Calculated properties

r2SCAN-D4/SMD//B3LYP-D4 gives the Si-N hydrolysis reaction, assisted by H$_{2}$PO$_{4}$⁻, in aqueous etching of silicon nitride (modeled as a Si(NH$_{2}$)$_{3}$-N(SiH$_{3}$)$_{2}$ cluster) (with 3 extra explicit water molecules and 1 M etchant, via an associative route) (remark: this method missed its lab check; in ωB97M-V/SMD it lies below a neighboring minimum, so is no barrier from that side) a Gibbs free energy change from the isolated reactants to the second transition state (hydrogen transfer) at 25 °C of -3.3 kJ/mol.
r2SCAN-D4/SMD//B3LYP-D4 gives the aqueous cleavage of the Si-N bond of Si(OPO(OH)2)(OH)2-NHSiH3 (a cluster model of nitride in phosphoric acid) by water (3 additional explicit water molecules, pure water, associative mechanism) (remark: this method missed its lab check; in ωB97M-V/SMD it lies below a neighboring minimum, so is no barrier from that side) a Gibbs free energy change from the isolated reactants to the second transition state (hydrogen transfer) at 25 °C of -15.5 kJ/mol.
ωB97M-V/SMD//B3LYP-D4 predicts that the aqueous cleavage of the Si-O bond of SiF3-OSi(OH)3 (a cluster model of SiO2) by HCl (3 further explicit waters, etchant at 1 mol/L, its parts already together, associative path) (remark: this method missed its lab check; in ωB97M-V/SMD it lies below a neighboring minimum, so is no barrier from that side) has a Gibbs free energy change from the isolated reactants to the second transition state (hydrogen transfer) at 25 °C of 47.4 kJ/mol.
PBE0-D3(BJ)/SMD//B3LYP-D4 gives Si–O bond cleavage by aqueous HF$_{2}$⁻ in the low-k organosilicate cluster model Si(CH$_{3}$)$_{3}$-OSiH$_{3}$ (with 3 extra explicit water molecules and 1 M etchant, via an associative route) (remark: this method missed its lab check; in ωB97M-V/SMD it lies below a neighboring minimum, so is no barrier from that side) a ΔG(TS2, Si–O cleavage + H transfer) vs. separated reactants at 25 °C of 84.7 kJ/mol.
LC-ωPBE-D3(BJ)/SMD//B3LYP-D4 gives the aqueous reaction of water with the GeO$_{2}$ model cluster GeCl(OH)$_{2}$-OGeH$_{3}$ that breaks the Ge–O bond (3 additional explicit water molecules, pure water, associative mechanism) (remark: this method missed its lab check; in ωB97M-V/SMD it lies below a neighboring minimum, so is no barrier from that side) a Gibbs free energy change from the isolated reactants to the second transition state (hydrogen transfer) at 25 °C of 22.5 kJ/mol and a ΔG(TS3, H transfer) vs. separated reactants at 25 °C of 14.2 kJ/mol.
r2SCAN-D4/SMD//B3LYP-D4 predicts that the H$_{3}$O⁺-assisted cleavage of the Si–N bond of Si(NH$_{2}$)$_{3}$-N(SiH$_{3}$)$_{2}$ (a Si3N4 model cluster) by H$_{3}$PO$_{4}$ in water (microsolvated by 3 additional H2O, c(preassociated etchant) = 1 mol/L, associative path) (remark: this method missed its lab check; in ωB97M-V/SMD it lies below a neighboring minimum, so is no barrier from that side) has a Gibbs free energy change from the isolated reactants to the second transition state (hydrogen transfer) at 25 °C of -95.5 kJ/mol and a ΔG$_{TS4}$ relative to the sum of the isolated reactants (H transfer, T = 25 °C) of -131.0 kJ/mol.
ωB97M-V/SMD//B3LYP-D4 gives the hydrolysis of the Si–Cl bond of SiCl(OH)$_{2}$-Cl in water (3 additional explicit water molecules, pure water, associative mechanism) (remark: this method missed its lab check; a structure keeps a stray imaginary mode) a ΔG(TS2, Si–Cl cleavage + H transfer) vs. separated reactants at 25 °C of 21.1 kJ/mol.
LC-ωPBE-D3(BJ)/SMD//B3LYP-D4 gives the scission of the Si-N bond of Si(NH$_{2}$)$_{2}$F-NHSiH$_{3}$ (a Si3N4 model cluster) by HF$_{2}$⁻ in aqueous solution (1 further explicit water, etchant at 1 mol/L, associative path) (remark: this method missed its lab check; in ωB97M-V/SMD it lies below a neighboring minimum, so is no barrier from that side; with so few waters the separated reactants lie too high, so the etchant seems too reactive) a ΔG(TS2, 2 H transfers) vs. separated reactants at 25 °C of 17.6 kJ/mol, a ΔG$_{TS4}$ relative to the sum of the isolated reactants (H transfer, T = 25 °C) of 26.6 kJ/mol and a Gibbs free energy of TS6 (Si-N bond cleavage) relative to the separated reactants at 25 °C of 40.2 kJ/mol.
ωB97M-V/SMD//B3LYP-D4 predicts that Si–O bond cleavage in the silicon oxynitride cluster model Si(NHSiH$_{3}$)(OSiH$_{3}$)(OH)-OSiH$_{3}$ by H$_{3}$PO$_{4}$ in aqueous solution (with 3 extra explicit water molecules and 1 M etchant, via an associative route) (remark: this method missed its lab check; in ωB97M-V/SMD it lies below a neighboring minimum, so is no barrier from that side) has a ΔG(TS2, 2 H transfers) vs. separated reactants at 25 °C of 55.9 kJ/mol.
ωB97M-V/SMD//B3LYP-D4 gives the aqueous cleavage of the Si-O bond of Si(OH)2-O in the ring Si(OH)2O(Si(OH)2O) (a cluster model of strained SiO2) by acid hydrolysis with H3O⁺ (with 3 extra explicit water molecules and 1 M etchant, via an associative route) (remark: this method missed its lab check; the vibrations don't confirm a saddle; probably too high, as the hydronium must stay beside the bond) a Gibbs free energy of TS2 (Si–O bond cleavage with 2 H transfers) relative to the separated reactants at 25 °C of 44.8 kJ/mol.
LC-ωPBE-D3(BJ)/SMD//B3LYP-D4 predicts that aqueous-phase scission of the silicon–germanium bond in SiH(GeH$_{3}$)$_{2}$-GeH$_{3}$ (a molecular model for SiGe) by the F⁻ ion (with 3 extra explicit water molecules and 1 M etchant, via an associative route) (remark: this method missed its lab check; no saddle was found, so a constrained structure stands in for it) has a ΔG(isolated reactants → transition state 2) for cleavage of the Si–Ge bond at 25 °C of 104.7 kJ/mol.
ωB97M-V/SMD//B3LYP-D4 predicts that the aqueous cleavage of the Si-Si bond of SiH(OSiH3)(SiH3)-SiH3 (a cluster model of silicon's native oxide) by water (3 additional explicit water molecules, pure water, associative mechanism) (remark: this method missed its lab check; in ωB97M-V/SMD it lies below a neighboring minimum, so is no barrier from that side) has a Gibbs free energy change from the isolated reactants to the second transition state (hydrogen transfer) at 25 °C of 85.6 kJ/mol.
r2SCAN-D4/SMD//B3LYP-D4 gives Ge–Si bond cleavage in GeHF$_{2}$-SiH$_{3}$ (a cluster model of SiGe) by OH⁻ in aqueous solution (with 3 extra explicit water molecules and 1 M etchant, via an associative route) (remark: this method missed its lab check; no saddle was found, so a constrained structure stands in for it) a ΔG(isolated reactants → transition state 2) for cleavage of the Ge–Si bond at 25 °C of 80.3 kJ/mol.
ωB97M-V/SMD//B3LYP-D4 gives the oxidation in water of the germanium–hydrogen bond of Ge(GeH$_{3}$)$_{2}$F-H, a cluster representing germanium, by H$_{2}$O$_{2}$ (3 extra explicit H2O, [etchant] = 1 M, multistep oxidation pathway) (remark: this method missed its lab check; probably too high, as this functional overestimates saddles with a long O-O bond) a Gibbs free energy of TS2 (H–O bond formation, Ge–H and O–O bond cleavage) relative to the separated reactants at 25 °C of 144.5 kJ/mol.
r2SCAN-D4/SMD//B3LYP-D4 gives In(OH)$_{2}$(H$_{2}$O)-OIn(OH)$_{2}$(H$_{2}$O) + NH$_{2}$OH(aq) (In–O cleavage, attack via the etchant's O, In$_{2}$O$_{3}$ cluster model) (3 additional explicit waters, etchant concentration 1 mol/L, via initial coordination of the entering group to the metal) (remark: this method missed its lab check; in ωB97M-V/SMD it lies below a neighboring minimum, so is no barrier from that side; includes the metal's uptake of water; the metal may hold too few waters; forms with a further bridge, which can be much lower, were left out) a Gibbs free energy change from the isolated reactants to the second transition state (hydrogen transfer) at 25 °C of -58.6 kJ/mol.
ωB97M-V/C-PCM//B3LYP-D4 gives the rupture by the aqueous HF$_{2}$⁻ anion of the silicon-silicon bond in the Si(OSiH$_{3}$)(SiH$_{3}$)$_{2}$-SiH$_{3}$ cluster used to model silicon covered by its native oxide (with 3 extra water molecules treated explicitly, 1 mol L⁻¹ etchant, direct pathway involving no adduct) (remark: this method missed its lab check; in ωB97M-V/SMD it lies below a neighboring minimum, so is no barrier from that side) a ΔG(TS2, 2 H transfers) vs. separated reactants at 25 °C of 74.9 kJ/mol.
PBE0-D3(BJ)/SMD//B3LYP-D4 predicts that the aqueous oxidation of the Si-Si bond of SiF-Si at a corner of a ten-atom cage cut from silicon and capped with H, as on a (111) face (a cluster model of silicon) by HO2⁻ (3 extra explicit H2O, [etchant] = 1 M, multistep oxidation pathway) (remark: this method missed its lab check; no saddle was found, so a constrained structure stands in for it) has a Gibbs free energy of TS2 (Si–Si bond cleavage) relative to the separated reactants at 25 °C of 22.7 kJ/mol.
ωB97M-V/C-PCM//B3LYP-D4 predicts that the aqueous cleavage of the Mo-O bond of MoO2(OH)-OMoO2OH (a cluster model of MoO3) by HBr (3 further explicit waters, etchant at 1 mol/L, its parts already together, a path on which the metal first binds the new group) (remark: this method missed its lab check; the vibrations don't confirm a saddle; includes the metal's uptake of water; the metal may hold too few waters; forms with a further bridge, which can be much lower, were left out) has a ΔG(isolated reactants → transition state 2) for cleavage of the Mo–O bond at 25 °C of 41.0 kJ/mol.
ωB97M-V/SMD//B3LYP-D4 gives the aqueous cleavage of the Ge-Si bond of Ge(OH)2F-SiH3 (a cluster model of SiGe) by water (3 further explicit waters, in pure water, associative path) (remark: this method missed its lab check; in ωB97M-V/SMD it lies below a neighboring minimum, so is no barrier from that side) a ΔG(isolated reactants → transition state 2) for cleavage of the Ge–Si bond at 25 °C of 178.8 kJ/mol.
r2SCAN-D4/SMD//B3LYP-D4 predicts that the H$_{3}$O⁺-assisted cleavage of the Si–N bond of Si(NH$_{2}$)$_{3}$-N(SiH$_{3}$)$_{2}$ (a Si3N4 model cluster) by HF in water (microsolvated by 3 additional H2O, c(preassociated etchant) = 1 mol/L, associative path) (remark: this method missed its lab check; in ωB97M-V/SMD it lies below a neighboring minimum, so is no barrier from that side) has a ΔG(TS2, 2 H transfers) vs. separated reactants at 25 °C of -47.4 kJ/mol and a ΔG(TS3, H transfer) vs. separated reactants at 25 °C of -91.9 kJ/mol.
ωB97M-V/SMD//B3LYP-D4 predicts that the aqueous cleavage of the P-O bond of [PH(O)2-OPH(O)2]²⁻ by water (3 further explicit waters, in pure water, associative path) (remark: this method missed its lab check; in ωB97M-V/SMD it lies below a neighboring minimum, so is no barrier from that side; continuum solvation is poor at so high a charge) has a ΔG(isolated reactants → transition state 2) for cleavage of the P–O bond at 25 °C of 93.5 kJ/mol.
PBE0-D3(BJ)/SMD//B3LYP-D4 gives the aqueous cleavage of the Si-O bond of Si(OH)3-OB(OH)3⁻ (a cluster model of borosilicate glass) by HF with H3O⁺ (microsolvated by 3 additional H2O, c(preassociated etchant) = 1 mol/L, associative path) (remark: this method missed its lab check; in ωB97M-V/SMD it lies below a neighboring minimum, so is no barrier from that side) a Gibbs free energy change from the isolated reactants to the second transition state (hydrogen transfer) at 25 °C of -4.7 kJ/mol and a ΔG$_{TS4}$ relative to the sum of the isolated reactants (H transfer, T = 25 °C) of -6.5 kJ/mol.
PBE0-D3(BJ)/SMD//B3LYP-D4 gives the aqueous cleavage of the Si-O bond of Si(OSiH3)(OH)2-OSiH3 (a cluster model of SiO2) by water (helped by acetic acid) (with 3 extra explicit water molecules and 1 M etchant, via an associative route) (remark: this method missed its lab check; in ωB97M-V/SMD it lies below a neighboring minimum, so is no barrier from that side) a Gibbs free energy change from the isolated reactants to the second transition state (hydrogen transfer) at 25 °C of 71.1 kJ/mol, a ΔG(TS3, H transfer) vs. separated reactants at 25 °C of 70.0 kJ/mol and a free energy of the Si–O bond-breaking transition state TS4 relative to the isolated reactants at 25 °C of 76.6 kJ/mol.
LC-ωPBE-D3(BJ)/SMD//B3LYP-D4 predicts that the aqueous reaction of water with the SiO$_{2}$ model cluster SiF$_{3}$-OSiF$_{3}$ that breaks the Si–O bond (3 additional explicit water molecules, pure water, associative mechanism) (remark: this method missed its lab check; in ωB97M-V/SMD it lies below a neighboring minimum, so is no barrier from that side) has a Gibbs free energy change from the isolated reactants to the second transition state (hydrogen transfer) at 25 °C of -13.4 kJ/mol.
ωB97M-V/SMD//B3LYP-D4 gives the aqueous cleavage of the Si-O bond of SiF2-O in the ring SiF2O(SiH2O) (a cluster model of strained SiO2) by acid hydrolysis with H3O⁺ (with 3 extra explicit water molecules and 1 M etchant, via an associative route) (remark: this method missed its lab check; in ωB97M-V/SMD it lies below a neighboring minimum, so is no barrier from that side; probably too high, as the hydronium must stay beside the bond) a Gibbs free energy of TS2 (Si–O bond cleavage with 2 H transfers) relative to the separated reactants at 25 °C of -1.6 kJ/mol.
PBE0-D3(BJ)/SMD//B3LYP-D4 predicts that aqueous acid attack by H$_{3}$O⁺ on cluster-modeled SiO$_{2}$ (Si(OH)$_{2}$F-OSi(OH)$_{3}$) with hydrolytic Si-O bond rupture (with 3 extra explicit water molecules and 1 M etchant, via an associative route) (remark: this method missed its lab check; in ωB97M-V/SMD it lies below a neighboring minimum, so is no barrier from that side; probably too high, as the hydronium must stay beside the bond) has a Gibbs free energy change from the isolated reactants to the second transition state (hydrogen transfer) at 25 °C of 62.5 kJ/mol, a ΔG(TS3, H transfer) vs. separated reactants at 25 °C of 74.5 kJ/mol and a free energy of the Si–O bond-breaking transition state TS4 relative to the isolated reactants at 25 °C of 73.7 kJ/mol.
ωB97M-V/SMD//B3LYP-D4 gives the aqueous reaction of water with the SiO$_{2}$ model cluster Si(OH)$_{2}$F-OSiH$_{3}$ that breaks the Si–O bond (3 additional explicit water molecules, pure water, associative mechanism) (remark: this method missed its lab check; in ωB97M-V/SMD it lies below a neighboring minimum, so is no barrier from that side) a Gibbs free energy change from the isolated reactants to the second transition state (hydrogen transfer) at 25 °C of 46.8 kJ/mol.
PBE0-D3(BJ)/SMD//B3LYP-D4 gives Ge–Si bond oxidation in GeH(GeH$_{3}$)(SiH$_{3}$)-SiH$_{3}$ (SiGe model cluster) by aqueous HO$_{2}$⁻ (3 extra explicit H2O, [etchant] = 1 M, multistep oxidation pathway) (remark: this method missed its lab check; no saddle was found, so a constrained structure stands in for it) a ΔG(isolated reactants → transition state 2) for cleavage of the Ge–Si bond at 25 °C of 26.1 kJ/mol.
ωB97M-V/SMD//B3LYP-D4 gives the aqueous-phase oxidation of InCl$_{2}$(H$_{2}$O)-AsH$_{2}$ (a model cluster for InAs) with H$_{2}$O$_{2}$ at the In-As bond (3 extra explicit H2O, [etchant] = 1 M, multistep oxidation pathway) (remark: this method missed its lab check; no saddle was found, so a constrained structure stands in for it; includes the metal's uptake of water; the metal may hold too few waters) a ΔG(isolated reactants → transition state 2) for cleavage of the In–As bond at 25 °C of -243.7 kJ/mol.
ωB97M-V/SMD//B3LYP-D4 gives the reaction of Si(OSiH$_{3}$)$_{2}$F–OSiH$_{3}$ (model compound for SiO$_{2}$) with H$_{3}$PO$_{4}$ and the H$_{3}$O⁺ ion that cleaves the Si–O linkage in water (microsolvated by 3 additional H2O, c(preassociated etchant) = 1 mol/L, associative path) (remark: this method missed its lab check; in ωB97M-V/SMD it lies below a neighboring minimum, so is no barrier from that side) a Gibbs free energy change from the isolated reactants to the second transition state (hydrogen transfer) at 25 °C of 55.2 kJ/mol.
PBE0-D3(BJ)/SMD//B3LYP-D4 gives Si–Ge bond cleavage in SiH$_{2}$(OH)-GeH$_{3}$ (a cluster model of SiGe) by OH⁻ in aqueous solution (with 3 extra explicit water molecules and 1 M etchant, via an associative route) (remark: this method missed its lab check; in ωB97M-V/SMD it lies below a neighboring minimum, so is no barrier from that side) a ΔG(isolated reactants → transition state 2) for cleavage of the Si–Ge bond at 25 °C of 7.9 kJ/mol.
LC-ωPBE-D3(BJ)/SMD//B3LYP-D4 predicts that Si–N bond cleavage by F⁻ in the silicon nitride cluster model Si(OH)$_{3}$-NH$_{2}$ in aqueous solution (no further explicit waters, etchant at 1 mol/L, associative path) (remark: this method missed its lab check; in ωB97M-V/SMD it lies below a neighboring minimum, so is no barrier from that side; with so few waters the separated reactants lie too high, so the etchant seems too reactive) has a ΔG(isolated reactants → transition state 2) for cleavage of the Si–N bond at 25 °C of -8.9 kJ/mol.